Computed values

At the PBEsol+SOC level, a sheet of Mo3Se8Ta shows a work function of 5.3 eV.
At the PBE level, a sheet of Y2C2IBr (-3% uniaxial strain in its plane, at right angles to a shortest lattice vector) (remark: doubtful) shows a work function of 4.5 eV.